Ni2SrSiGe in Fmm2, #42
functional: HSE06 hybrid DFT
density of states within about 0.4 eV of the Fermi energy: 0.431 states/eV per atom
Γ-point frequency of the computational cell's topmost phonon branch: 340.6 cm⁻¹

Hf2Nb2Zn intermetallic in I4/mmm, #139
functional: r2SCAN meta-GGA
density of states within about 0.4 eV of the Fermi energy: 0.926 states/eV per atom
Γ-point frequency of the computational cell's topmost phonon branch: 224.1 cm⁻¹